Task: estimate the PBE0-D3(BJ)/SMD//B3LYP-D4 result for the aqueous cleavage of the Si-O bond of Si(CH2NH2)(OH)2-OSiH3 (a cluster model of a low-k film or a silane's monolayer) by water (3 further explicit waters, in pure water, associative path) (remark: this method missed its lab check).
Answer: Δ‡G at 25 °C (greatest increase from the reactants or any preceding local minimum) 53.8 kJ mol⁻¹ and log10(k_Eyring/s⁻¹) per bond at 25 °C in pure water 3.4

Task: estimate the PBE0-D3(BJ)//ωB97X-D3(BJ) result for the gas-phase dissociative ionization e⁻ + GeH3(vinyl) → GeH3 + C2H3⁺ + 2 e⁻ (remark: not checked against measurements).
Answer: thermodynamic energy threshold E_thr at 0 K 12.24 eV

Q: What does LAK on r²SCAN geometries give for a Zn atom (bonded to 4 O; 2.16 Å from the defect) at an O vacancy holding two H (charge 0; as two H on metals; the missing O was bonded to 1 In, 1 Ga and 1 Zn; nearest metals Ga at 1.8 Å, Zn at 2.2 Å, In at 2.3 Å, Zn at 2.8 Å and Ga at 3.6 Å) in amorphous InGaZnO4 (remark: such values missed their lab check; a learned potential made the glass; includes a lasting rearrangement of the glass; the sign means little, as η is near 1)?
A: The ⁶⁷Zn quadrupolar coupling constant C_Q is -19.5 MHz.

Q: What does HSE06 ΔSCF on r²SCAN geometries give for a Ga atom (with a share of the trapped electrons; neighbours O at 1.82, 1.88 and 1.89 Å; nearest metal Ga at 2.59 Å; 1.58 Å from the defect) at an O vacancy (charge 0; the missing O was bonded to 2 Ga and 1 Zn; nearest metals Ga at 1.4 Å, Ga at 1.6 Å, Zn at 1.7 Å, Zn at 3.3 Å and Zn at 3.4 Å) in amorphous Ga-Zn-O with Ga:Zn = 1:5 (remark: not checked against measurements; a learned potential made the glass)?
A: The core-electron binding energy shift ΔCEBE of Ga 2p from the Ga mean in the defect-free film is 0.07 eV.